Formula & Case & Functional & Remark & Lowest-energy removal cost among the sites examined, any ligands taken off the surface [eV] \\
\hline
Br-covered Ru(0001) at a coverage of 7.9 Br atoms/nm², starting from the clean surface & removal of one surface atom as RuBr(g), 0.76 nm² cell & rev-vdW-DF2//r2SCAN+rVV10 & not checked against measurements; an upper bound & 7.17 \\
rearranged surface-fluorinated wz-ZnO(10$\bar{1}$0) slab bearing F, with a further 2 F substituted for each of 4.5 O atoms per nm² & removal of one surface atom as ZnF2(g), 1.34 nm² cell & r2SCAN+rVV10 & not checked against measurements; a rebuilt layer, which a real surface needn't reach; an upper bound & 3.81 \\
initially bare Si0.5Ge0.5(100), with buckled dimers (p(2×2)), after adsorbing 4.9 F per nm² & removal of one surface atom as GeF4(g), 1.23 nm² cell & RPBE//r2SCAN+rVV10 & not checked against measurements; a rebuilt layer, which a real surface needn't reach; an upper bound; one random arrangement of the alloy & 6.84 \\
rearranged form of amorphous InGaZnO4 with OH, after replacing 6.9 OH per nm² by Br & removal of one surface atom as InBr3(g), 1.16 nm² cell & rev-vdW-DF2//r2SCAN+rVV10 & not checked against measurements; a rebuilt layer, which a real surface needn't reach; an upper bound; one patch of a glass that a learned potential made & 3.58 \\
initially unpassivated, dimerized silicon (100) in the buckled p(2×2) structure, after adsorbing 3.4 chlorine atoms per nm² & removal of one surface atom as SiCl2(g), 1.18 nm² cell & HSE06//r2SCAN+rVV10 & not checked against measurements; an upper bound & 5.10 \\
initially bare Mo(100), after adsorbing 2.5 Cl per nm² & removal of one surface atom as Mo(g), 0.79 nm² cell & RPBE//r2SCAN+rVV10 & not checked against measurements; an upper bound; r2SCAN+rVV10's magnetism here may be an artefact & 5.93 \\
rutile SnO$_2$(110) pre-fluorinated to 4.7 terminal and 4.7 bridging F per nm², with 3.1 HF per nm² subsequently adsorbed & removal of one surface atom as SnF4(g), 1.29 nm² cell & RPBE//r2SCAN+rVV10 & not checked against measurements; a rebuilt layer, which a real surface needn't reach; an upper bound; sensitive to the slab's thickness & 0.28 \\
F-covered Cu(110) at a coverage of 8.4 F atoms/nm², starting from the clean surface & removal of one surface atom as CuF2(g), 0.72 nm² cell & r2SCAN+rVV10 & not checked against measurements; an upper bound & 3.87 \\
Cl-adsorbed NiAl(110) (θ = 1.1 Cl/nm², initially adsorbate-free surface) & removal of one surface atom as Ni(g), 0.92 nm² cell & RPBE//r2SCAN+rVV10 & not checked against measurements; an upper bound & 4.77 \\
hydroxylated anatase TiO$_2$(001) with 4.7 terminal OH/nm² after adsorption of 4.7 HF/nm² & removal of one surface atom as TiF4(g), 1.28 nm² cell & r2SCAN+rVV10 & not checked against measurements; a rebuilt layer, which a real surface needn't reach; an upper bound & 3.95 \\
rearranged form of amorphous Al2O3 with OH, after replacing 5.4 OH per nm² by F & removal of one surface atom as AlF3(g), 1.11 nm² cell & rev-vdW-DF2//r2SCAN+rVV10 & not checked against measurements; a rebuilt layer, which a real surface needn't reach; an upper bound; one patch of a glass that a learned potential made & 3.37 \\
initially unpassivated, dimerized germanium (100) in the buckled p(2×2) structure, after adsorbing 9.4 hydrogen atoms per nm² & removal of one surface atom as GeH4(g), 1.28 nm² cell & r2SCAN+rVV10 & not checked against measurements; a rebuilt layer, which a real surface needn't reach; an upper bound & 3.60 \\
4H-SiC(0001), with one H on each top Si atom, after replacing 6.1 H per nm² by F & removal of one surface atom as CF4(g), 0.98 nm² cell & rev-vdW-DF2//r2SCAN+rVV10 & not checked against measurements; an upper bound; on the hexagonally stacked one of this polytype's two terraces & 15.58 \\
initially bare Pd(111), after adsorbing 5.1 H per nm² & removal of one surface atom as Pd(g), 0.79 nm² cell & r2SCAN+rVV10 & not checked against measurements; an upper bound; its electronic state is in doubt; r2SCAN+rVV10's magnetism here may be an artefact & 5.51 \\
HF-adsorbed InP(110) (surface density 2.0 HF nm⁻², no preadsorbed species) & removal of one surface atom as In(g), 1.47 nm² cell & rev-vdW-DF2//r2SCAN+rVV10 & not checked against measurements; a rebuilt layer, which a real surface needn't reach; an upper bound & 4.17 \\
S-covered Al(110) at a coverage of 8.9 S atoms/nm², starting from the clean surface & removal of one surface atom as Al(g), 0.90 nm² cell & rev-vdW-DF2//r2SCAN+rVV10 & not checked against measurements; a rebuilt layer, which a real surface needn't reach; an upper bound & 3.14 \\